First-principles data

When a Ru substitutional on Pt (Ru(Pt)) (site 3 of 4) in TiPt4Pd3Si8 [#6] (1 in 8) is calculated with r2SCAN, the substitution energy E_sub is 0.02 eV.
When substitutional Sn (Sn(B)) (6-fold site) in α-rhombohedral B (1 in 48) is calculated with HSE06, the substitution energy E_sub is 8.13 eV.
We ran r2SCAN on a Cu substitutional on Ga (Cu(Ga)) in chalcopyrite AgGaSe2 (1 in 8) and found that its substitution energy E_sub is 2.15 eV.
We ran HSE06 on B substituting for C in SnSi4CGe4 [I-4m2] (1 in 5) and found that its substitution energy E_sub is -1.31 eV.
When Sb substituting for W in NiWO4 [P2/c] (1 in 4) is calculated with r²SCAN+rVV10 (remark: not the ground state; doubtful: it includes the strain energy of another functional's geometry), the substitution energy E_sub is 4.38 eV.
When Rh substituting for Ti in Sn2TiO4 [P42/mbc] (1 in 4) is calculated with HSE06 (remark: doubtful: it includes the strain energy of another functional's geometry), the substitution energy E_sub is 7.01 eV.
We ran HSE06 on a Cr substitutional on Pt (Cr(Pt)) in CuPtF6 [#2] (1 in 6) and found that its substitution energy E_sub is -5.62 eV.
When Ga substituting for Zn in Sr2ZnIn2 [C2/m] (1 in 6) is calculated with PBEsol, the substitution energy E_sub is -0.45 eV.
When a vanadium substitutional on Ga in wurtzite GaP [#186] (1 in 18) is calculated with PET-OMat-S (machine-learned potential), the substitution energy E_sub is 1.24 eV.
We ran SevenNet-l3i5 (machine-learned potential) on an Al substitutional on Hg (Al(Hg)) (site 3 of 3) in ordered Mg0.125Cd0.5Hg0.375S [#156] (1 in 9) and found that its substitution energy E_sub is -2.06 eV.
When a Cd substitutional on Nb (Cd(Nb)) in C15 NbCo2 [#227] (1 in 8) is calculated with HSE06 (remark: doubtful: it includes the strain energy of another functional's geometry), the substitution energy E_sub is -11.54 eV.
We ran r2SCAN on an Au substitutional on Zn (Au(Zn)) in Mg2Cu3Zn [#194] (1 in 6) and found that its substitution energy E_sub is -0.14 eV.
We ran LDA on a Pb substitutional on Ge (Pb(Ge)) in Sc4GeS2 [#11] (1 in 4) (remark: doubtful: it includes the strain energy of another functional's geometry) and found that its substitution energy E_sub is 0.99 eV.
When a Sn substitutional on Ge (Sn(Ge)) in Sc2Ge [#129] (1 in 8) is calculated with SOGGA, the substitution energy E_sub is 0.41 eV.
When Re substituting for Mg (4-fold site) in Mg2SiO4 [Cmc21] (1 in 12) is calculated with r2SCAN (remark: doubtful), the substitution energy E_sub is 8.64 eV.
When an Y substitutional on La (Y(La)) (next to 4 Pd and 8 Si) in La2PdSi3 [#69] (1 in 8) is calculated with r²SCAN+SOC (remark: doubtful: it includes the strain energy of another functional's geometry), the substitution energy E_sub is 0.11 eV.
We ran HSE06 on a Na substitutional on Cd (Na(Cd)) in Cd2GeAs4 [#62] (1 in 8) (remark: doubtful: it includes the strain energy of another functional's geometry) and found that its substitution energy E_sub is 0.22 eV.
When a Co substitutional on Ni (Co(Ni)) (4-fold site) in CaLa2Ni4Ga2 [#12] (1 in 12) is calculated with SOGGA (remark: doubtful: it includes the strain energy of another functional's geometry), the substitution energy E_sub is 0.56 eV.
We ran r2SCAN on a Co substitutional on Ni (Co(Ni)) in Ca4Ni [#166] (1 in 7) and found that its substitution energy E_sub is 1.23 eV.
When a B substitutional on Ga (B(Ga)) in ordered In0.75Ga0.25N [#115] (1 in 8) is calculated with HSE06 (remark: doubtful: it includes the strain energy of another functional's geometry), the substitution energy E_sub is 1.51 eV.
When a Sc substitutional on Ta (Sc(Ta)) (site 2 of 3) in Ta3Nb2VC6 [#156] (1 in 12) is calculated with PBEsol, the substitution energy E_sub is -0.75 eV.
We ran vdW-DF-cx on an As substitutional on N (As(N)) in Ti4BN2 [#63] (1 in 12) (remark: doubtful: it includes the strain energy of another functional's geometry) and found that its substitution energy E_sub is 5.93 eV.
When a Te substitutional on Se (Te(Se)) in Na2H4NiSe2O10 [#2] (1 in 4) is calculated with r²SCAN+rVV10 (remark: doubtful: it includes the strain energy of another functional's geometry), the substitution energy E_sub is -0.06 eV.
When an Ir substitutional on Si (Ir(Si)) in thortveitite-type Sc2Si2O7 (1 in 8) is calculated with r2SCAN, the substitution energy E_sub is 8.95 eV.
When a Pb substitutional on In (Pb(In)) in La3InO6 [#36] (1 in 4) is calculated with vdW-DF-cx (remark: doubtful: it includes the strain energy of another functional's geometry), the substitution energy E_sub is 1.92 eV.
We ran PBEsol on a Ni substitutional on Co (Ni(Co)) in CoCuF6 [#148] (1 in 4) (remark: doubtful) and found that its substitution energy E_sub is 0.65 eV.
We ran PBEsol on a Fe substitutional on vanadium (Fe(V)) in Y2VO5 [#15] (1 in 4) and found that its substitution energy E_sub is 2.43 eV.
We ran r²SCAN+D3(BJ) on Cl substituting for Se (site 2 of 2) in InGa5Se2S4 [Cm] (1 in 6) and found that its substitution energy E_sub is 1.16 eV.
We ran r²SCAN+rVV10 on Sb substituting for Cr in CrPt5P [P4/mmm] (1 in 4) (remark: doubtful: it includes the strain energy of another functional's geometry) and found that its substitution energy E_sub is 0.75 eV.
We ran PBEsol on a Pt substitutional on Si (Pt(Si)) in A15 Nb3Si [#223] (1 in 8) and found that its substitution energy E_sub is -0.14 eV.
We ran PBEsol on Sb substituting for Hg (site 1 of 2) in MgHgSe2 [P1] (1 in 8) and found that its substitution energy E_sub is 1.05 eV.
We ran PBEsol on an Au substitutional on Ni (Au(Ni)) (site 3 of 3) in PtNi3O6 [#146] (1 in 12) and found that its substitution energy E_sub is 3.45 eV.